When an additional H atom in a-Ru72B28 (mean across simulation boxes, uncorrected for zero-point motion) is calculated with r²SCAN (remark: this method missed its lab check on diffusion barriers; a learned potential made the glass), the lowest site solution energy per atom referenced to gaseous H2 is 0.02 eV.
We ran PBEsol on rescaled r2SCAN geometries on an additional H atom in a-W64B20N16 (mean across simulation boxes, uncorrected for zero-point motion) (remark: not checked against measurements; a learned potential made the glass) and found that its lowest site solution energy per atom referenced to gaseous H2 is -0.22 eV.
We ran PBEsol on rescaled r2SCAN geometries on an additional H atom in a-Ta75Si25 (one cell, most stable site, distances to neighboring Ta atoms 1.96, 1.96, 2.03 and 2.04 Å, without ZPE correction) (remark: the same calculation in r2SCAN missed its lab check on diffusion barriers; a learned potential made the glass) and found that its lowest site solution energy per atom referenced to gaseous H2 is -0.55 eV.